DFT results

β-gallia-structured Ga₂O₃(100) covered by Bi(0001) by r²SCAN+rVV10 → vertical distance across the interface 2.96 angstrom
single-layer PtS₂ contacted by Sb(01-12) by r²SCAN+rVV10 → out-of-plane spacing between the 2D layer and the electrode 3.088 angstrom
KBr(001) covered by Zn(0001) by r²SCAN+rVV10 → vertical distance across the interface 3.31 angstrom
single-layer WS₂ contacted by Bi(01-12) by r²SCAN+rVV10 → out-of-plane spacing between the 2D layer and the electrode 3.372 angstrom
LiCl(001) covered by Zn(0001) by r²SCAN+rVV10 → vertical distance across the interface 3.39 angstrom
quartz-structured SiO₂(0001) covered by Au(001) by r²SCAN+rVV10 → vertical distance across the interface 3.01 angstrom
K-terminated KMgF₃(001) covered by Ir(111) by r²SCAN+rVV10 → vertical distance across the interface 3.11 angstrom
KBr(001) covered by Ta(110) by r²SCAN+rVV10 → vertical distance across the interface 3.04 angstrom
YOF(0001) covered by Sn(100) by r²SCAN+rVV10 → vertical distance across the interface 2.98 angstrom
LaScO₃(010) covered by Co(0001) by r²SCAN+rVV10 → vertical distance across the interface 1.55 angstrom
LaScO₃(010) covered by Ir(001) by r²SCAN+rVV10 → vertical distance across the interface 1.60 angstrom
MgO(001) covered by Pb(111) by r²SCAN+rVV10 → vertical distance across the interface 3.22 angstrom
Pd(001) on LiAlO2(100) (γ-LiAlO2 structure) by r²SCAN+rVV10 → vertical distance across the interface 2.01 angstrom